Calculated properties

Within r2SCAN, a (010)-oriented film of InPd4Sb3 (approximately 11 Å thick, indexed in the ordered unit cell, with Bi on the outermost Sb sites) is found to have a work function of 4.65 eV.

The (110) surface of RhZnSb (space group F-43m) (4.3 Å film) was studied in PBEsol, where its work function equals 4.41 eV.

The (100) surface of Nb4CrN5 (space group I4/m, No. 87) (13.7 Å thick film) was studied in PBEsol, where its work function equals 3.33 eV.

A (110)-oriented film of HfAuCuIn (approximately 9 Å thick, with Zn on the outermost Cu sites) was studied in HSE06, where its work function equals 4.29 eV.

The (001) surface of Ni3Si4 (space group C2/m, No. 12) (4.5 Å thick film) was studied in HSE06, where its work function equals 4.49 eV.

Within PBEsol, the (100) surface of NbMo (space group P4/nmm, No. 129) (4.5 Å thick film) is found to have a work function of 4.44 eV.

Within r2SCAN, the (100) surface of Ta2Nb (space group I4/mmm) (11.5 Å film) is found to have a work function of 3.66 eV.

Within r2SCAN+D3(BJ)-ATM, the (110) surface of HfZr2NbN4 (space group P4/mmm, No. 123) (9.0 Å thick film) is found to have a work function of 2.26 eV.

The (110) surface of MgAg2Cu (space group Fm-3m) (4.4 Å film) was studied in r2SCAN (remark: doubtful: the k-mesh, or the interpolation on it, may be too coarse), where its work function equals 4.12 eV.

The (010) surface of Zr5CN4 (space group Immm) (6.9 Å film) was studied in HSE06, where its work function equals 2.32 eV.

The (100) surface of LaFeSi3 (space group I4mm) (8.3 Å film) was studied in HISS (remark: doubtful: the cells may be in different spin or electronic states, so their differences needn't come from the stated change), where its work function equals 3.82 eV.

The (001) surface of Mn5Ga6 (space group Immm, No. 71) (11.8 Å thick film) was studied in PBEsol, where its work function equals 4.49 eV.

The (110) surface of MgSc3Ni2 (space group P4/mmm, No. 123) (6.7 Å thick film) was studied in HSE06, where its work function equals 3.43 eV.

The (110) surface of ZrNi5Al4 (space group P4/mmm, No. 123) (8.2 Å thick film) was studied in r2SCAN+rVV10, where its work function equals 4.48 eV.

A (010)-oriented film of Fe2Zr3Si4 (around 8 Å in thickness, indices relative to the ordered structure's axes) was studied in HISS (remark: doubtful), where its work function equals 4.29 eV.

A two-dimensional crystal of Hf6Zr2Ti2Se19Cl was studied in r2SCAN, where its work function equals 5.05 eV.